Computed values

| formula | space group | case | method | result | lab value |
|---|---|---|---|---|---|
| theta-Al2O3 | C2/m | vacancy of O next to a vacancy of O | HSE | ε(0/2+) − E_v 3.42 eV; E_c − ε(0/2+) 3.15 eV; acceptor ionization energy (−/0) 6.37 eV; E_c − ε(−/0) 0.20 eV | - |
| wurtz-kesterite CZSiS | - | - | GW (G₀W₀@r2SCAN) | calculated E_gap 3.09 eV | Cu2ZnSiS4 (α, orthorhombic): band gap 3.25 eV |